First-principles data

| formula | symmetry | system | method | result |
|---|---|---|---|---|
| CuInSnSe4 | I-4 | - | HSE06+D3 | net magnetic moment 0.00 μB per atom |
| Pd5Rh | P4/mmm, No. 123 | - | r2SCAN+rVV10 | shear modulus 75 GPa; Young's modulus 200 GPa |
| BeCu2GeS4 | I-4, No. 82 | (101) surface | r²SCAN | surface energy 0.59 J/m² |
| chalcopyrite MgGeP2 | - | (110) surface | r²SCAN | ionization potential 5.67 eV |